Computed values

crystal  symmetry  system  functional  result
2H delafossite CuAlO₂  -  Na-for-Cu substitution, 12.5% Na  hybrid DFT (HSE06)  length of lattice vector a 2.863 Å; unit-cell parameter c 11.38 Å; average bond length at the dopant site (2 nearest neighbors) 2.020 Å; change in cell volume per atom 1.348 %
MgPb4S2Se3  Cm  Bi substituting for Pb (site 4 of 4), 1 in 12  DFT (r2SCAN)  length of lattice vector a 7.162 Å; cell parameter along the b axis 4.199 Å; unit-cell parameter c 17.79 Å; average bond length at the dopant site (6 nearest neighbors) 2.913 Å; change in cell volume per atom -0.160 %
tetragonal Zr₂Si  I4/mcm  W-for-Zr substitution, 1 in 16  DFT (r2SCAN)  length of lattice vector a 6.563 Å; unit-cell parameter c 5.287 Å; average bond length at the dopant site (15 nearest neighbors) 3.154 Å; change in cell volume per atom -2.206 %
AgAlTe2  I-42d  Fe substituting for Al, 25% Fe  hybrid DFT (HSE06)  length of lattice vector a 6.374 Å; unit-cell parameter c 12.11 Å; average bond length at the dopant site (4 nearest neighbors) 2.616 Å; change in cell volume per atom -0.244 %
Fe3Al2B2  Cmmm  -  DFT (PBEsol)  length of lattice vector a 2.889 Å; cell parameter along the b axis 16.42 Å; unit-cell parameter c 2.828 Å; ρ 6.019 g/cm^3; avg. NN distance r_NN 2.099 Å; smallest interatomic separation 1.744 Å
trigonal Zr₆FeAs₂  P31m  Ga-for-As substitution, 1 in 6  DFT (r2SCAN)  length of lattice vector a 7.520 Å; unit-cell parameter c 3.568 Å; average bond length at the dopant site (9 nearest neighbors) 2.907 Å; change in cell volume per atom 0.323 %
rhombohedral Ca₃Pd₈Au  R3m  Zn-for-Au substitution, 1 in 4  DFT (r2SCAN)  length of lattice vector a 5.359 Å; unit-cell parameter c 26.31 Å; average bond length at the dopant site (16 nearest neighbors) 3.172 Å; change in cell volume per atom 0.083 %
Mo5Se8Te2  -  Sc substituting for Mo (site 4 of 5) in a sheet, 20% Sc  DFT (PBEsol)  length of lattice vector a 3.337 Å; cell parameter along the b axis 29.55 Å; vertical distance between the top and bottom atoms 3.848 Å; average bond length at the dopant site (6 nearest neighbors) 2.666 Å; change in the in-plane area per atom 4.070 %
monoclinic Cd₃Zn₄O₇  Cm  Al-for-Zn substitution (site 3 of 4), 1 in 12  DFT (r2SCAN)  length of lattice vector a 5.761 Å; cell parameter along the b axis 3.326 Å; unit-cell parameter c 19.82 Å; average bond length at the dopant site (4 nearest neighbors) 1.811 Å; change in cell volume per atom -0.441 %
tetragonal Ag₂CuInS₄  I-4  -  DFT (r2SCAN)  length of lattice vector a 5.687 Å; unit-cell parameter c 10.88 Å; ρ 4.929 g/cm^3; avg. NN distance r_NN 2.343 Å; smallest interatomic separation 2.254 Å
monoclinic Au₇AgIn₂Sn₂  C2/m  Ge-for-Sn substitution, 1 in 4  DFT (PBEsol)  length of lattice vector a 5.528 Å; cell parameter along the b axis 5.527 Å; unit-cell parameter c 17.21 Å; average bond length at the dopant site (5 nearest neighbors) 2.777 Å; change in cell volume per atom -1.070 %
Co4NiCu  R3  Rh substituting for Co (next to 6 Co, 3 Cu and 3 Ni), 1 in 16  DFT (r2SCAN)  length of lattice vector a 4.309 Å; unit-cell parameter c 12.30 Å; average bond length at the dopant site (12 nearest neighbors) 2.530 Å; change in cell volume per atom 1.571 %